Ga-Gd co-doped h-BN-like AlN (8.33% Ga, 8.33% Gd of cation sites), constrained to be planar, unstressed, disorder represented by a single Al40Ga4Gd4N48 quasirandom cell by DFT-r2SCAN (remark: the same calculation in HSE06 missed its lab check; 4f levels left out) => calculated band gap (counting any defect levels) 3.10 eV
WCl6* dissociation into WCl5* and Cl* on the Si-terminated (112) surface of tetragonal WSi2 with 7.2 preadsorbed H atoms per nm², cell cross-section 1.24 nm^2 by harmonic transition-state theory on rev-vdW-DF2 (remark: this method missed its lab check on clean surfaces' barriers; the layer rearranges into a higher form than its reference, and a lower one may exist; any barrier to entering the layer is left out; no saddle, and the path may rise further; may be too fast, as any rise to the separated fragments isn't counted) => log10 of the reaction probability per collision from the gas (300 °C, if the layer doesn't block it) 0.0
Te-site-doped ZnTe (F-43m) with 5.6×10²⁰ Br atoms per cm³ (3.12% of that sublattice), periodically arranged neutral impurities, cell dimensions from r2SCAN+rVV10 for the undoped crystal, no spin-orbit interaction by LAK on r2SCAN geometries (remark: the same calculation in HSE06 missed its lab check; the sampled k-points may miss some valleys) => rise of the absorption edge (undoped host with as many electrons in jellium) 0.523 eV, optical effective mass (undoped host with as many electrons in jellium) 0.254 m_e, unscreened plasma energy (undoped host with as many electrons in jellium) 1.74 eV
4H-silicon carbide, sulfur–nitrogen defect pair (S_{C}–N_{i}), 4H phase, q = +1, C lattice site with 4 C–Si distances of 1.88–1.90 Å by DFT-r2SCAN => Bader charge of Si (one atom 3.8 Å from the defect's centre) 2.74 e, Bader charge of C (one atom 4.0 Å from the defect's centre) -2.72 e, Bader charge of C (mean over 2 atoms 4.2 Å from the defect's centre) -2.75 e